Simulation summary

Q: What does optB88-vdW//rev-vdW-DF2 give for AlCl3* → AlCl2* + Cl* on Ir(111) precovered with 4.8 AlCl/nm² (periodic surface cell of 1.03 square nanometres) (remark: the same calculation in rev-vdW-DF2 missed its lab check on clean surfaces' barriers)?
A: The reverse activation energy relative to the separately adsorbed products is 0.21 eV, the energy of the activated complex relative to the reactant in the gas phase is -1.85 eV and the coverage-induced shift of the transition-state energy from its clean-surface value, both relative to the gas phase is -0.16 eV.

Q: What does rev-vdW-DF2 give for the reaction C6H6* → cyclo[CCHCHCHCHCH]* + H* on Si-terminated Mo3Si(110) precovered with 17.7 Si per nm² (periodic surface cell of 1.35 square nanometres) (remark: this method missed its lab check on clean surfaces' barriers; the surface itself rearranges; the layer rearranges into a lower form than its reference; the search may have missed a lower arrangement of the layer)?
A: The reverse activation energy relative to the separately adsorbed products is 1.19 eV.

Task: estimate the r2SCAN+rVV10//rev-vdW-DF2 result for the reaction CH3C(C)O* → CH3CC* + O* on Si-terminated MnP-type RhSi(011) (axes b < a < c) precovered with 15.2 Si per nm² (periodic surface cell of 1.58 square nanometres) (remark: the same calculation in rev-vdW-DF2 missed its lab check on clean surfaces' barriers; the barrier may be too high, as the path starts above the reactants' lowest state; the surface itself rearranges).
Answer: reverse activation energy relative to the separately adsorbed products 1.92 eV

Task: estimate the RPBE//rev-vdW-DF2 result for the elementary step SiH3CH3* → SiH2CH3* + H* on the Si-terminated (10-12) surface of TaSi2 at a preadsorbed Si coverage of 11.8 nm⁻² (periodic surface cell of 1.53 square nanometres).
Answer: reverse activation energy relative to the separately adsorbed products 1.77 eV and energy of the activated complex relative to the reactant in the gas phase 0.76 eV

Task: estimate the RPBE//rev-vdW-DF2 result for the dissociation of adsorbed Si3H8 into adsorbed SiH3SiHSiH3 and H on CH2CHCH2-precovered Co/Si-terminated CoSi(100) (3.4 CH2CHCH2/nm²) (periodic surface cell of 1.17 square nanometres) (remark: the layer rearranges into a higher form than its reference, and a lower one may exist).
Answer: reverse activation energy relative to the separately adsorbed products 0.22 eV and energy of the activated complex relative to the reactant in the gas phase 0.79 eV

Q: What does RPBE//rev-vdW-DF2 give for the reaction HI* → H* + I* on Ru(0001) precovered with 2.5 acac per nm² (1.59 nm² cell, acac: acetylacetonate) (remark: the layer rearranges into a higher form than its reference, and a lower one may exist; a lower path, on which other bonds change too, may exist; the saddle is mainly another motion than the bond's breaking)?
A: The reverse activation energy relative to the separately adsorbed products is 3.02 eV.

Q: What does rev-vdW-DF2 give for the reaction Si2H6* → SiH3SiH2* + H* on Ru/Si-terminated CsCl-type RuSi(110) precovered with 6.2 CO per nm² (0.97 nm² cell) (remark: this method missed its lab check on clean surfaces' barriers; the saddle has no imaginary mode on a rigid slab)?
A: The reverse activation energy relative to the separately adsorbed products is 0.93 eV.

Task: estimate the RPBE//rev-vdW-DF2 result for the reaction Si3H8* → SiH3SiH2* + SiH3* on Si-terminated IrSi(011) (axes b < a < c) precovered with 2.5 CH2CHCH2 per nm² (periodic surface cell of 1.57 square nanometres) (remark: the layer rearranges into a higher form than its reference, and a lower one may exist; the path may rise further; only an estimate, as no saddle converged; further bonds break past the saddle).
Answer: reverse activation energy relative to the separately adsorbed products 3.51 eV and energy of the activated complex relative to the reactant in the gas phase 2.16 eV